Simulation summary

Ni4In5Sn3 [P-43m] by DFT-PBEsol -> near-Fermi-level density of states (DOS, window half-width ≈ 0.4 eV) 0.368 states/eV per atom, polycrystalline shear modulus in the Voigt-Reuss-Hill approximation 43.53 GPa, VRH Young's modulus 113.5 GPa, elastic modulus C11 162.7 GPa, elastic modulus C12 63.64 GPa, elastic modulus C44 39.94 GPa